{"formula": "K₂Mg₂AsP", "sg": "P4mm, tetragonal", "case": "(1,1) superlattice", "xc": "LAK", "conduction-band effective mass [mₑ]": 0.22}
{"formula": "MgHfF₆", "sg": "Fm3̄m, cubic", "xc": "r2SCAN", "average volume per atom [Å³/atom]": 15.5}
{"formula": "Ca₂WSeO₈", "sg": "I4̄, tetragonal", "xc": "revTPSS", "conduction-band effective mass [mₑ]": 0.96}
{"formula": "CsGeFBr2", "sg": "P21/m", "xc": "LDA", "remark": "doubtful", "harmonic mean of the directional hole effective masses [mₑ]": 0.925}
{"formula": "LaInO₃", "sg": "P6₃/mmc, hexagonal", "case": "P = 4 GPa", "xc": "LAK", "calculated minimum direct band gap [eV]": 3.271}
{"formula": "SrCd₂Al₃", "sg": "P6/mmm, hexagonal", "xc": "BEEF-vdW", "DOS near EF (about ±0.2 eV) [states/eV per atom]": 0.467}
{"formula": "Ti₃Ir₂Pt", "sg": "P4/mmm, tetragonal", "case": "(001) plane strained biaxially by -2.4%", "xc": "PBEsol", "average volume per atom [Å³/atom]": 14.4}
{"formula": "LaCuAl₅", "sg": "P4/mmm, tetragonal", "xc": "HSE06", "remark": "doubtful: it includes the strain energy of another functional's geometry", "enthalpy of formation [eV atom⁻¹]": -0.25}